The nearest metal to an H on metal at an O vacancy holding two H (charge 0) in amorphous oxide with a metal composition of In:Ga:Zn = 1:1:4 was studied in HSE06 ΔSCF on r2SCAN geometries (remark: not checked against measurements; a learned potential made the glass; some sites include a lasting rearrangement of the glass), where its mean Ga 2p core-level binding-energy shift over 4 Ga sites (relative to the Ga mean in the defect-free film) equals 0.20 eV, its minimum Ga 2p core-level binding-energy shift over 4 Ga sites (relative to the Ga mean in the defect-free film) equals -0.14 eV, its Ga 2p binding energy minus its mean over Ga atoms in the defect-free film, highest of 4 sites where the atom in question is Ga equals 0.50 eV, its 1σ of the Ga 2p CLS (N = 4 sites with Ga as that atom) equals 0.28 eV, its mean Zn 2p core-level binding-energy shift over 7 Zn sites (relative to the Zn mean in the defect-free film) equals 0.22 eV and its minimum Zn 2p core-level binding-energy shift over 7 Zn sites (relative to the Zn mean in the defect-free film) equals -0.21 eV.

Within LAK ΔSCF on r2SCAN geometries, a Ga atom (with a share of the trapped electrons; neighbours O at 1.87, 1.92 and 1.92 Å; nearest metal In at 2.72 Å; 1.68 Å from the defect) at an O vacancy (charge 0; the missing O was bonded to 2 In and 1 Ga; nearest metals Ga at 1.7 Å, In at 1.9 Å, In at 2.4 Å, In at 3.0 Å and Ga at 3.1 Å) in amorphous In-Ga oxide (In:Ga = 2:1) (remark: not checked against measurements; a learned potential made the glass) is found to have a gallium 2p core-level binding energy minus its mean value in the film without defects of -0.47 eV.

Within r2SCAN ΔSCF, a Ga atom (neighbours O at 1.83, 1.84, 1.99 and 2.26 Å; H at 1.57 Å; nearest metal In at 3.05 Å; 1.57 Å from the defect) at interstitial H (charge -1; as H on metal; nearest metals Ga at 1.6 Å, In at 2.1 Å, Ga at 3.0 Å, Ga at 3.0 Å and Ga at 3.3 Å) in amorphous In-Ga oxide (In:Ga = 1:5) (remark: not checked against measurements; a learned potential made the glass; usually not the lowest form at this charge; without the cell's charged background, about 0.2 eV higher per unit of positive charge) is found to have a gallium 2p core-level binding energy minus its mean value in the film without defects of -0.53 eV.

Within LAK ΔSCF on r2SCAN geometries, a Ga atom (with a share of the trapped electrons; neighbours O at 1.91, 1.92 and 1.96 Å; nearest metal Zn at 2.49 Å; 1.54 Å from the defect) at an O vacancy with one H 2.9 Å away (charge -1; as H on metal; the missing O was bonded to 1 Ga and 2 Zn; the metals nearest to the vacant site are Ga at 1.5 Å, Zn at 1.7 Å, Zn at 1.8 Å, Zn at 2.7 Å and Ga at 3.3 Å) in amorphous In-Ga-Zn oxide (In:Ga:Zn = 1:3:6) (remark: not checked against measurements; a learned potential made the glass; metals trap two of the electrons, and in HSE06 such forms are almost never as stable as charge +1; without the cell's charged background, about 0.2 eV higher per unit of positive charge) is found to have a gallium 2p core-level binding energy minus its mean value in the film without defects of -0.45 eV.

Within HSE06 ΔSCF, a Ga atom (bonded to 3 N at 1.86 to 1.88 Å; 0.0 Å from the defect's centre; 1.0 Å into the GaN from the interface) at a Ga dangling bond (backed by three N) (charge +1; 1.0 Å into the GaN from the interface) in a stack of GaN(1-100)–SiO2 interface structure (remark: atoms' shifts narrowly missed their lab check; one small model of the interface) is found to have a Ga 2p BE shift vs. the same atom without the defect of 2.15 eV.

Within HSE06 ΔSCF on r2SCAN geometries, a Ga atom (with a share of the trapped electrons; neighbours O at 1.87, 1.87 and 1.89 Å; nearest metal Ga at 2.50 Å; 1.58 Å from the defect) at an O vacancy with one H 2.3 Å away (charge -1; as H on metal; the missing O was bonded to 2 Ga and 1 Zn; the metals nearest to the vacant site are Ga at 1.6 Å, Ga at 1.8 Å, Zn at 2.5 Å, Zn at 2.9 Å and Zn at 3.3 Å) in amorphous gallium zinc oxide with an atomic Ga:Zn ratio of 1:5 (remark: not checked against measurements; a learned potential made the glass; metals trap two of the electrons, and in HSE06 such forms are almost never as stable as charge +1; without the cell's charged background, about 0.2 eV higher per unit of positive charge) is found to have a gallium 2p core-level binding energy minus its mean value in the film without defects of -0.58 eV.

A Ga atom (bonded to 4 O at 1.81 to 1.90 Å; 4.0 Å from the defect's centre; 3.0 Å into the amorphous InGaZnO4 from the interface) at an O vacancy with added H (charge +3; 3.0 Å into the amorphous InGaZnO4 from the interface) in a stack of amorphous SiO2 on amorphous InGaZnO4 was studied in HSE06 ΔSCF (remark: atoms' shifts narrowly missed their lab check; one small model of the interface; includes a wider rearrangement of the stack; an unsure alignment; atoms move off their sites; the passivant doesn't stay bonded at the defect), where its Ga 2p chemical shift from the average binding energy in the bulk-like region of the amorphous InGaZnO4 in the absence of the defect equals 0.00 eV.

A complex of the oxygen interstitial and a substitutional gallium atom in Ge (at the measured lattice, charge -1, atom: Ga with 4 Ge at 2.41 to 2.43 Å, part of the defect) was studied in HSE06 ΔSCF on r2SCAN geometries (remark: such values missed their lab check, which had only other elements; one k-point can split like atoms by about 0.3 eV), where its Ga 2p core-level binding energy shift relative to substitutional Ga on the Ge site in charge state -1 equals 0.03 eV.